| Formula | Symmetry | Functional | Result |
|---|---|---|---|
| InY2As | R-3m, no. 166 | r²SCAN+rVV10 | average imaginary part of the interband relative permittivity (800–2500 nm) 12 |
| Sr4SbAs2 | I-42d, no. 122 | r²SCAN+rVV10 | Fermi-level DOS including spin-orbit effects 0.74 per eV per atom |
| NaHgSO4F | C2/c, no. 15 | r2SCAN meta-GGA | me* (9° from c*) 0.58 m₀; effective electron mass in the b direction 0.69 m₀; electron effective mass at 9° from the a axis 0.85 m₀ |
| AcSrAsSe | R3m, no. 160 | r²SCAN+rVV10 | valence-band hole effective mass within the ab plane 0.81 m₀; m*h,∥c 1.0 m₀ |
| TiHoSi | P4/nmm, no. 129 | r2SCAN meta-GGA | bulk modulus B 97 GPa |
| CaYIr6B4 | Pmmm | r2SCAN meta-GGA | volume per atom 13.3 Å^3/atom |
| Cs3TlCo2Br8 | P-3m1 | r²SCAN+U+rVV10 | shortest Co–Br bond length 2.36 Å; shortest Tl–Br bond length 3.12 Å; shortest Cs–Br bond length 3.45 Å |
| Ag2Te2Se | C2/m, no. 12 | r²SCAN+rVV10 | stiffness matrix element C44 7.8 GPa; stiffness matrix element C55 7.7 GPa; stiffness matrix element C66 4.4 GPa; stiffness matrix element C15 1.7 GPa; stiffness matrix element C25 -2.4 GPa; stiffness matrix element C35 -1.2 GPa |
| PtV6Sb | Pm-3, no. 200 | r2SCAN meta-GGA | V–V nearest-neighbor distance 2.37 Å; shortest V–Pt bond length 2.71 Å; shortest V–Sb bond length 2.73 Å |
| Gd2Ir2O7 | Fd-3m | r2SCAN meta-GGA | Gd 5d contribution to N(EF) in states per eV per Gd atom 0.030; Gd 4f contribution to N(EF) in states per eV per Gd atom 0.007; Ir 5d contribution to N(EF) in states per eV per Ir atom 0.93; O 2p contribution to N(EF) in states per eV per O atom 0.12 |
| cubic perovskite Rh3YB | - | r2SCAN meta-GGA | reflectivity for light of wavelength 450 nm 63 %; reflectivity for light of wavelength 550 nm 54 %; reflectivity for light of wavelength 633 nm 55 %; reflectivity for light of wavelength 650 nm 55 % |
| Rb2CrCl4 | I4/mmm | r²SCAN+U+rVV10 | electric field gradient (EFG) Vzz at rubidium nuclei -0.88 ×10²¹ V/m²; Rb quadrupolar asymmetry parameter ηQ 0.00; modulus of the rubidium nuclear quadrupole coupling e²Qq/h 2.83 MHz; maximum rubidium nuclear quadrupole resonance (NQR) frequency 1.41 MHz; electric field gradient (EFG) Vzz at chromium nuclei 4.17 ×10²¹ V/m²; Cr quadrupolar asymmetry parameter ηQ 0.00 |